DFT results

Task: estimate the HSE06 on r²SCAN+rVV10 geometries result for a substrate-free HfO$_{2}$ film with a thickness of 4 cation layers, cut parallel to the (100) plane of the polar Pca21 crystal (polar axis c, with 2 H2O taken up on each face per 25 Å² cell) (remark: not checked against measurements; sensitive to the arrangement of H).
Answer: absolute value of the vacuum-level discontinuity across the film 0.00 eV and ΔIP vs. bare film (bulk VBM reference, mean of both surfaces) -2.08 eV

Task: estimate the r²SCAN+rVV10 result for a free-standing (001) slab of tetragonal (P42/nmc) ZrO$_{2}$ with 6 cation layers (indexed on a 3.6 × 3.6 × 5.2 Å cell, with 2 H2O taken up on each face per 26 Å² cell) (remark: not checked against measurements; the film left that phase as it relaxed, and what it became depends on the search; sensitive to the arrangement of H).
Answer: absolute value of the vacuum-level discontinuity across the film 0.00 eV

Task: estimate the LDA on r²SCAN+rVV10 geometries result for a free-standing (110) film of 2 cation layers cut from tetragonal (P42/nmc) Hf0.5Zr0.5O2 (indexed on a 3.6 × 3.6 × 5.2 Å cell, Hf and Zr in alternate planes, with 2 H2O taken up on each face per 26 Å² cell) (remark: not checked against measurements; sensitive to the arrangement of H).
Answer: absolute value of the vacuum-level discontinuity across the film 0.01 eV